Computed values

## BaSrZr₂As₄ [P-6m2, no. 187], 1 + 1 superlattice
rSCAN results
remark: doubtful: it includes the strain energy of another functional's geometry
formation energy: -1.33 eV/atom

## ScCoBC [Pmm2, no. 25], 1 + 1 superlattice
MACE-MPA-0 (machine-learned potential) results
formation energy: -0.33 eV/atom

## AuIn₂Sn₂Sb [P2/c, no. 13], 2 + 2 superlattice
PET-OMat-S (machine-learned potential) results
formation energy: -0.05 eV/atom

## CaCuAuSn₂ [P2/m, no. 10], 1 + 1 superlattice
PET-MAD-S 1.6 (machine-learned potential) results
formation energy: -0.41 eV/atom

## La2Cu2Zn4SiGe [Pmm2], 1 + 1 superlattice
AM05 results
remark: doubtful: it includes the strain energy of another functional's geometry
formation energy: -0.40 eV/atom

## BaLiCuO₂ [P-4m2, no. 115], 2 + 2 superlattice
HSE06 hybrid DFT results
formation energy: -1.74 eV/atom

## L12 TiAl₃ [Pm-3m, no. 221]
PET-OMat-S (machine-learned potential) results
formation energy: -0.38 eV/atom
lab value: TiAl3 (I4/mmm): formation enthalpy = -34 kcal/mol

## Ti6SnPb [P-3], 3 + 3 superlattice
r2SCAN meta-GGA results
formation energy: -0.23 eV/atom

## YTaS₄ [P2/m, no. 10]
SevenNet-0+D3(BJ) (machine-learned potential) results
formation energy: -1.41 eV/atom

## GeSSe [C2/m, no. 12]
DFT-LDA results
remark: doubtful: it includes the strain energy of another functional's geometry
formation energy: -0.24 eV/atom

## NpGa₂ [P6/mmm, no. 191]
MACE-MPA-0 (machine-learned potential) results
remark: doubtful: it relaxed to a cell whose proportions differ from the given one's by over 8%
formation energy: -0.18 eV/atom

## K₂Al₂SeS₃ [Cm, no. 8]
r2SCAN meta-GGA results
formation energy: -1.32 eV/atom

## Ni₂ZrTi [Pm, no. 6], 1 + 1 superlattice
RPA@r2SCAN results
remark: doubtful: it includes the strain energy of another functional's geometry
formation energy: -0.36 eV/atom

## Ta₆AgAu [P4/mmm, no. 123], 1 + 1 superlattice
BEEF-vdW results
formation energy: 0.13 eV/atom

## V2InC [P63/mmc]
PET-MAD-S 1.6 (machine-learned potential) results
formation energy: -0.46 eV/atom

## MoWSiGe₃ [Amm2, no. 38], 1 + 1 superlattice
DFT-LDA results
remark: doubtful: it includes the strain energy of another functional's geometry
formation energy: -0.21 eV/atom

## RbK₂Cu₃P₂ [R-3m, no. 166]
HSE06 hybrid DFT results
formation energy: -0.41 eV/atom

## ScNbO₄ [P2₁2₁2, no. 18]
r2SCAN meta-GGA results
formation energy: -3.31 eV/atom

## Ti₃Sb [Cmcm, no. 63]
HSE06 hybrid DFT results
remark: doubtful: it includes the strain energy of another functional's geometry
formation energy: -0.40 eV/atom

## NbCoSi [F-43m, no. 216]
r2SCAN meta-GGA results
formation energy: -0.64 eV/atom

## CsScCdS₃ [Cmcm, no. 63]
PET-OMat-S (machine-learned potential) results
formation energy: -1.32 eV/atom

## HfTiPd₆ [P4/mmm, no. 123], 2 + 2 superlattice
r2SCAN+SOC results
remark: doubtful: it includes the strain energy of another functional's geometry
formation energy: -0.76 eV/atom

## Ga₂Bi₂SeS [Cm, no. 8], 1 + 1 superlattice
DFT-LDA results
remark: doubtful: it includes the strain energy of another functional's geometry
formation energy: -0.32 eV/atom

## Hf₄ZrTiN₂ [Cmmm, no. 65], 1 + 1 superlattice
r2SCAN+SOC results
remark: doubtful: it includes the strain energy of another functional's geometry
formation energy: -0.97 eV/atom

## Zr2GaC [R3m]
SevenNet-0 (machine-learned potential) results
formation energy: -0.74 eV/atom

## HfRh₂As₂ [P-3m1, no. 164]
PET-OMat-S (machine-learned potential) results
formation energy: -0.60 eV/atom

## Zr2PdPtCu2In2 [Pmmm], 2 + 2 superlattice
MACE-MPA-0 (machine-learned potential) results
formation energy: -0.51 eV/atom

## Ba₂Cu₂BiAs [P-3m1, no. 164], 2 + 2 superlattice
PET-MAD-S 1.6 (machine-learned potential) results
formation energy: -0.78 eV/atom

## In₂AlGaSe₆ [R3m, no. 160], 2 + 2 superlattice
r2SCAN+D3(BJ) results
formation energy: -0.75 eV/atom

## Ti2Pd2SiGe [P21/m], 2 + 2 superlattice
mBEEF results
remark: doubtful: it includes the strain energy of another functional's geometry
formation energy: -0.86 eV/atom

## KInO2 [P63/mmc]
HSE06 hybrid DFT results
formation energy: -1.63 eV/atom

## HfFeIr₂Co₂AlGa [Pm, no. 6], 2 + 2 superlattice
r2SCAN meta-GGA results
formation energy: -0.61 eV/atom